{"compound": "In3Sb2As", "space_group": "P3m1", "system": "+1.5% shear strain between [0001] and [11-20]", "method": "RPBE", "energy relative to the unstrained cell [meV/atom]": 0.454, "shear stress [GPa]": 0.269}
{"compound": "orthorhombic intermetallic NiCoPt2", "space_group": "#65", "system": "(010)-plane biaxial strain: -2%", "method": "MACE-MPA-0 (machine-learned potential)", "energy relative to the unstrained cell [meV/atom]": 10.35, "mean in-plane stress, positive in tension [GPa]": -6.633}
{"compound": "rhombohedral MnBi2Se2Te2", "space_group": "#160", "system": "(0001)-plane biaxial strain: +1%", "method": "MACE-MPA-0+D3(BJ) (machine-learned potential)", "energy relative to the unstrained cell [meV/atom]": 1.174, "mean in-plane stress, positive in tension [GPa]": 0.665}
{"compound": "monoclinic yttrium gallium aluminum nitride YGaAlN3", "space_group": "#8", "system": "applied [001]–[100] shear of +3%", "method": "PET-OMat-S (machine-learned potential)", "energy relative to the unstrained cell [meV/atom]": 3.152, "shear stress [GPa]": 2.579}